Calculated properties

Compound & Space group & System & Functional & Vacuum work function [eV] \\
\hline
inverse spinel FeGa2O4 & Imma & (110) surface plane & r2SCAN meta-GGA & 4.54 \\
Pd5Se2 & C2/c & (20-1) surface & r2SCAN meta-GGA & 5.07 \\
MoRuP & Pnma & (112) surface & r2SCAN meta-GGA & 4.48 \\
Hf3Ti2Sb3 & P63/mcm & (10-10) surface plane & r2SCAN meta-GGA & 4.38 \\
NbAl2 & P63/mmc & (10-12) surface plane & r2SCAN meta-GGA & 4.32 \\
Ti3C2As & P63/mmc & (0001) surface plane & DFT (PBEsol) & 4.97 \\
RuCuBe2 & P4/mmm & (111) surface plane & r2SCAN meta-GGA & 4.84 \\
MgTiAu2 & Fm-3m & (111) surface plane & r2SCAN meta-GGA & 3.88 \\
Sc3GeN & P4/mbm & (100) surface & r2SCAN meta-GGA & 2.81 \\
Pr3CoC4 & C2/m & (31-1) surface, no spin & r2SCAN meta-GGA & 2.61 \\
Dy2Co2In & Cmmm & (061) surface & r2SCAN meta-GGA & 3.56 \\
Sc2NiAg & P4/mmm & (110) surface plane, nonmagnetic calculation & r2SCAN meta-GGA & 3.47 \\
Rh3Bi2S2 & C2/m & (001) surface & r²SCAN+rVV10 & 4.59 \\
Nb6RhAu & Pm-3 & (321) surface plane & DFT (PBEsol) & 4.03 \\
Pd5TlSb3 & Cmcm & (021) surface plane & r2SCAN meta-GGA & 4.28 \\
HfAl & Pnma & (011) surface & r2SCAN meta-GGA & 4.16 \\